Computed values

SiHMe3 adsorbed on bare Cu(111), coverage 1.14 per nm², intact by r2SCAN+rVV10 (remark: this method missed its lab check) → adsorption energy (negative if bound) -0.68 eV
SOCl₂ adsorbate on a hydroxylated TiO₂(001) anatase surface with a terminal OH coverage of 4.7 per nm², molecular adsorption, coverage 0.78 nm⁻² by rev-vdW-DF2//r2SCAN+rVV10 (remark: not checked against measurements; the real surface's reconstruction is left out) → adsorption energy (negative if bound) -0.45 eV